DFT results

Formula	Symmetry	System	Functional	Remark	Result	measured
CuZn₂GaTe₄	No. 121	-1.6% biaxial strain in the (100) plane	r2SCAN	-	strain energy per atom 3.309 meV per atom; mean in-plane stress (negative in compression) -1.212 GPa	-
BiTeO	No. 139	-	PBEsol	-	softest optical mode frequency at q = 0 (negative if unstable) 45.68 1/cm	-
Be₃CdSe₂Te₂	No. 42	-	r2SCAN	-	mh* (harmonic average over directions) 0.308 m₀; ω_max(Γ) of the simulation cell 504.9 1/cm; Be₂SeTe–Cd₂SeTe mixing energy (P-4m2 endmembers as reference) 44.99 meV per atom	-
BaSrICl₃	No. 160	-	r2SCAN	-	enthalpy of formation -2.70 eV per atom	-
HfO2	Pmn21	+1.12% shear strain between [100] and [010]	PBEsol	doubtful: the k-points may have missed a band edge, or a crossing of bands	computed Eg^dir 4.005 eV	unstrained HfO2 (phase not stated): smallest direct gap = 5.9 eV
CrCdAlF₆	No. 149	-	DD-RSH-CAM	-	computed electronic band gap 5.26 eV	-
Mg2SnGeP4	I-4	-	PET-OMAD-S (machine-learned potential)	without LO-TO splitting	highest phonon wavenumber at q = 0 (without LO–TO splitting) 370 1/cm	-
Sn3S5Se	P31m	-	HSEsol	-	computed electronic band gap 2.04 eV	-
HgGa₂PbBr₄	No. 12	-	HSE06	-	computed Eg^dir 2.849 eV; mh* (harmonic average over directions) 0.644 m₀	-
Rh₂CuGe	No. 123	-	PET-OMat-S (machine-learned potential)	without LO-TO splitting	highest phonon wavenumber at q = 0 (without LO–TO splitting) 250 1/cm	-
KBaYWO₆	No. 216	-	PET-OMAD-S (machine-learned potential)	without LO-TO splitting	highest phonon wavenumber at q = 0 (without LO–TO splitting) 850 1/cm	-
Mg₃TaIr₄	No. 123	-	LAK	-	D(E) averaged from about 0.2 eV below to about 0.2 eV above EF 0.197 states/eV per atom	-
Tl₃SbSe₃	No. 160	on the lattice of Tl3AsSe3	HSE06	-	computed Eg^dir 1.044 eV	-
GaB₃Sb₂As₂	No. 8	+2% uniaxial strain along [010]	SOGGA	-	strain energy per atom 2.565 meV per atom; axial stress under uniaxial loading (tensile positive) 1.085 GPa	-
Mg3ZnO4	P4/nmm	-	PBEsol	without LO-TO splitting	highest phonon wavenumber at q = 0 (without LO–TO splitting) 658 1/cm	-
ScAgSeTe	No. 166	-	r2SCAN	without LO-TO splitting	highest phonon wavenumber at q = 0 (without LO–TO splitting) 219 1/cm	-